## a free-standing (-111) film of 6 cation layers cut from monoclinic (P21/c) HfO2, 2×1 cell, bare
r2SCAN+rVV10 results
remark: not checked against measurements; the k-mesh can miss a band edge
VBM depth below the mean vacuum level of the two faces: 6.85 eV
E_vac − E_CBM averaged over both faces: 2.66 eV
calculated energy band gap (counting any surface states): 4.18 eV

## unsupported (001) nanosheet comprising 6 cationic layers of t-Hf0.5Zr0.5O2 (P42/nmc), indexed on a 3.6 × 3.6 × 5.2 Å cell, Hf and Zr in alternate planes, with 4 H2O taken up on each face per 26 Å² cell
one-shot HSE06 on r2SCAN+rVV10 orbitals and geometries results
remark: not checked against measurements; the film left that phase as it relaxed, and what it became depends on the search; some molecules are loosely bound and turn easily; sensitive to the arrangement of H; the k-mesh can miss a band edge
VBM depth below the mean vacuum level of the two faces: 8.02 eV
E_vac − E_CBM averaged over both faces: 2.11 eV
calculated energy band gap (counting any surface states): 5.91 eV

## free-standing (111) slab of polar orthorhombic (Pca21) ZrO2 with 5 cation layers, polar axis c, at -1.5% biaxial strain, with 1 × (OH⁻ added on the positive face and H⁺ added on the negative face) per 44 Å² cell
r2SCAN+rVV10 results
remark: not checked against measurements; sensitive to the arrangement of H; the k-mesh can miss a band edge
ionization potential (IP) on the positive-polarization side: 6.56 eV
VBM depth below the vacuum level of the negative polar face: 6.34 eV
depth of the conduction band minimum below the vacuum level of the positive polar face: 2.33 eV
electron affinity E_vac − EC on the side with negative bound polarization charge: 2.11 eV
calculated energy band gap (counting any surface states): 4.23 eV